DFT results

- AlInZnS$_{4}$ (I$\bar{4}$, no. 82): MS1 V/N 23.2 Å³ per atom
- HfTaPt10 (C2/m): MACE-MPA-0 (machine-learned potential) V/N 16.0 Å³ per atom
- zinc-blende CdTe (F-43m), +3% uniaxial strain along [001]: RS-DDH theoretical minimum direct band gap 1.216 eV; vs measured: unstrained CdTe (F-43m): band gap = 1.56 eV (bulk)
- PtAlO2 (R-3m): PBEsol V/N 10.3 Å³ per atom
- PbCdSTe (Pmm2, no. 25): HSE06 V/N 30.4 Å³ per atom
- Ga2Al2N3P (Cmm2): MS0 theoretical band gap 0.35 eV
- GaB$_{3}$As$_{2}$BiSb (Cm, no. 8): PET-OMat-S (machine-learned potential) K$_{0}$ 77 GPa
- hcp Ba (P63/mmc): PBEsol K$_{0}$ 8 GPa; vs measured: Ba (bcc, Im-3m): bulk modulus = 10.3 GPa (298 K, annealed)